DFT results

Q: What does r2SCAN give for AgBS3 (P21/c, No. 14)?
A: The density ρ is 3.62 g/cm^3 and the cohesive energy of the solid is 3.88 eV per atom.

Task: estimate the r2SCAN+rVV10 result for V2O2F (I4/mmm, No. 139).
Answer: density ρ 4.86 g/cm^3, cohesive energy of the solid 6.01 eV per atom and density of states at the Fermi level 0.339 per eV per atom

Q: What does r2SCAN give for AgSeO4 (C2/c, No. 15)?
A: The density ρ is 5.15 g/cm^3 and the cohesive energy of the solid is 3.26 eV per atom.

Q: What does r2SCAN give for Ag4LaSb2 (R-3m, No. 166) (nonmagnetic calculation)?
A: The density ρ is 8.46 g/cm^3, the cohesive energy of the solid is 3.34 eV per atom and the density of states at the Fermi level is 0.17 per eV per atom.

Q: What does r2SCAN give for Bi2AgKSe4 (Imma, No. 74)?
A: The density ρ is 6.64 g/cm^3, the decomposition energy ΔEd (compound minus competing phases) is 45 meV/atom and the cohesive energy of the solid is 2.88 eV per atom.

Q: What does r2SCAN+rVV10 give for K2Se3 (Cmc21)?
A: The density ρ is 3.50 g/cm^3, the decomposition energy ΔEd (compound minus competing phases) is -40 meV/atom and the cohesive energy of the solid is 2.95 eV per atom.
In the lab, it shows a density of 3.31 g/cm³ (directly measured, not X-ray density).

Q: What does r2SCAN give for PtNiHf2 (Amm2, No. 38)?
A: The density ρ is 14.53 g/cm^3, the decomposition energy ΔEd (compound minus competing phases) is 20 meV/atom, the cohesive energy of the solid is 6.61 eV per atom and the density of states at the Fermi level is 0.50 per eV per atom.

Task: estimate the r2SCAN+U result for FeO2H (P212121, No. 19).
Answer: density ρ 4.46 g/cm^3 and decomposition energy ΔEd (compound minus competing phases) 16 meV/atom
As measured, FeO2H (goethite, Pnma) has a density of 4.28 g/cm³ (natural mineral, given as specific gravity).

Task: estimate the r2SCAN+U result for GaMnBa2O5 (Imma, No. 74).
Answer: density ρ 6.02 g/cm^3, decomposition energy ΔEd (compound minus competing phases) 44 meV/atom and density of states at the Fermi level 0.08 per eV per atom

Task: estimate the r2SCAN result for BiI3-type CrCl3.
Answer: density ρ 2.79 g/cm^3, decomposition energy ΔEd (compound minus competing phases) -282 meV/atom and cohesive energy of the solid 3.37 eV per atom
Experiment gives CrCl3 (hexagonal) a density of 2.87 g/cm³ (298 K). Experiment gives CrCl3 (phase not stated) a cohesive energy of 3.19 eV per atom (heats of formation).

Task: estimate the r2SCAN result for Fe2ZrP2 (Pnma, No. 62).
Answer: density ρ 6.97 g/cm^3 and cohesive energy of the solid 5.18 eV per atom

Task: estimate the r2SCAN+rVV10 result for EuSO4 (I41/a, No. 88).
Answer: density ρ 5.50 g/cm^3, decomposition energy ΔEd (compound minus competing phases) 26 meV/atom and cohesive energy of the solid 5.20 eV per atom
Experiment gives EuSO4 (BaSO4 type, Pnma) a density of 5.38 g/cm³ (X-ray diffraction).

Task: estimate the r2SCAN+rVV10 result for CrFeCsF7 (P21, No. 4).
Answer: density ρ 4.27 g/cm^3, decomposition energy ΔEd (compound minus competing phases) 12 meV/atom and cohesive energy of the solid 4.53 eV per atom

Task: estimate the r2SCAN+rVV10 result for Tl4CsF5 (I4, No. 79).
Answer: density ρ 7.80 g/cm^3, decomposition energy ΔEd (compound minus competing phases) 51 meV/atom and cohesive energy of the solid 3.49 eV per atom

Task: estimate the r2SCAN result for ErCl3 (C2/m, No. 12).
Answer: density ρ 3.66 g/cm^3 and decomposition energy ΔEd (compound minus competing phases) -502 meV/atom
Experimentally, it has a density of 3.77 g/cm³ (monoclinic, 298 K, X-ray density).

Q: What does PBE give for Gd2BaO4 (Cmcm, No. 63)?
A: The density ρ is 7.34 g/cm^3, the decomposition energy ΔEd (compound minus competing phases) is 34 meV/atom and the cohesive energy of the solid is 6.28 eV per atom.

Q: What does PBE give for ZrCeCSe (P63mc, No. 186)?
A: The density ρ is 7.11 g/cm^3, the decomposition energy ΔEd (compound minus competing phases) is 267 meV/atom, the cohesive energy of the solid is 6.34 eV per atom and the density of states at the Fermi level is 0.81 per eV per atom.

Task: estimate the r2SCAN result for ZnCN2 (I-42d, No. 122).
Answer: density ρ 3.35 g/cm^3, decomposition energy ΔEd (compound minus competing phases) -131 meV/atom and cohesive energy of the solid 4.81 eV per atom

Task: estimate the r2SCAN result for YScCu2Sn (P42/mnm) (no spin).
Answer: density ρ 6.52 g/cm^3, cohesive energy of the solid 4.30 eV per atom and density of states at the Fermi level 0.33 per eV per atom

Q: What does r2SCAN give for BeLiSbO3 (P-1, No. 2)?
A: The density ρ is 3.84 g/cm^3, the decomposition energy ΔEd (compound minus competing phases) is 16 meV/atom and the cohesive energy of the solid is 4.88 eV per atom.

Task: estimate the r2SCAN result for AuMg3 (Pnma, No. 62).
Answer: density ρ 5.42 g/cm^3, decomposition energy ΔEd (compound minus competing phases) 25 meV/atom, cohesive energy of the solid 2.55 eV per atom and density of states at the Fermi level 0.35 per eV per atom

Q: What does r2SCAN give for Pd2NpSi2 (I4/mmm, No. 139)?
A: The density ρ is 9.65 g/cm^3, the decomposition energy ΔEd (compound minus competing phases) is -67 meV/atom, the cohesive energy of the solid is 5.22 eV per atom and the density of states at the Fermi level is 0.56 per eV per atom.

Task: estimate the PBE result for OsTa4Si (P4/mcc, No. 124) (nonmagnetic calculation).
Answer: density ρ 15.26 g/cm^3, cohesive energy of the solid 7.88 eV per atom and density of states at the Fermi level 0.79 per eV per atom

Task: estimate the r2SCAN+rVV10 result for VAg2Cs2S4 (Ibam, No. 72).
Answer: density ρ 4.69 g/cm^3, decomposition energy ΔEd (compound minus competing phases) 54 meV/atom, cohesive energy of the solid 3.77 eV per atom and density of states at the Fermi level 0.10 per eV per atom